Calculated properties

compound  system  functional  remark  result
two-atom system of uncharged K and Ba in free space  lowest state found, referenced to the free atoms  scalar-relativistic ωB97M-V  not checked against measurements  interatomic potential at 0.6 Å 1032.0 eV; interatomic potential at 0.7 Å 625.9 eV; interatomic potential at 0.8 Å 406.3 eV; interatomic potential at 0.9 Å 276.8 eV; interatomic potential at 1 Å 193.1 eV; interatomic potential at 1.1 Å 134.4 eV
two-atom system of uncharged Ru and Hg in free space  lowest state found, referenced to the free atoms  scalar-relativistic CCSD(T)  not checked against measurements  interatomic potential at 1.5 Å 34.47 eV; interatomic potential at 1.6 Å 23.04 eV; interatomic potential at 1.8 Å 9.936 eV; interatomic potential at 2 Å 3.907 eV; interatomic potential at 2.2 Å 1.413 eV; interatomic potential at 2.4 Å 0.256 eV
an isolated pair of neutral Na and Br atoms  lowest electronic state found, relative to the separate atoms  scalar-relativistic LDA  not checked against measurements  interatomic potential at 1.1 Å 42.00 eV; interatomic potential at 1.2 Å 28.52 eV; interatomic potential at 1.3 Å 19.33 eV; interatomic potential at 1.4 Å 12.67 eV; interatomic potential at 1.5 Å 7.706 eV; interatomic potential at 1.6 Å 4.019 eV
two-atom system of uncharged Mn and Lu in free space  lowest state found, referenced to the free atoms  scalar-relativistic ωB97M-V  not checked against measurements  interatomic potential at 0.3 Å 9792.0 eV; interatomic potential at 0.35 Å 6501.2 eV; interatomic potential at 0.4 Å 4397.0 eV; interatomic potential at 0.45 Å 3041.3 eV; interatomic potential at 0.5 Å 2160.6 eV; interatomic potential at 0.6 Å 1159.6 eV
an isolated pair of neutral He and Ba atoms  lowest electronic state found, relative to the separate atoms  scalar-relativistic Hartree-Fock  not checked against measurements  interatomic potential at 2.4 Å 0.589 eV; interatomic potential at 2.6 Å 0.432 eV; interatomic potential at 2.8 Å 0.335 eV; interatomic potential at 3 Å 0.264 eV; interatomic potential at 3.25 Å 0.195 eV; interatomic potential at 3.5 Å 0.140 eV
two-atom system of uncharged Xe and Os in free space  lowest state found, referenced to the free atoms  scalar-relativistic Hartree-Fock  not checked against measurements  interatomic potential at 0.9 Å 527.0 eV; interatomic potential at 1 Å 338.3 eV; interatomic potential at 1.1 Å 220.7 eV
an isolated pair of neutral Sb and Lu atoms  lowest electronic state found, relative to the separate atoms  scalar-relativistic MP2  not checked against measurements  interatomic potential at 1.1 Å 179.4 eV; interatomic potential at 1.2 Å 118.9 eV; interatomic potential at 1.3 Å 78.75 eV; interatomic potential at 1.4 Å 51.81 eV; interatomic potential at 1.5 Å 33.98 eV; interatomic potential at 1.6 Å 22.14 eV
two-atom system of uncharged P and Kr in free space  lowest state found, referenced to the free atoms  scalar-relativistic LDA  not checked against measurements  interatomic potential at 0.5 Å 1097.4 eV; interatomic potential at 0.6 Å 615.8 eV; interatomic potential at 0.7 Å 371.2 eV; interatomic potential at 0.8 Å 240.3 eV; interatomic potential at 0.9 Å 162.4 eV; interatomic potential at 1 Å 110.5 eV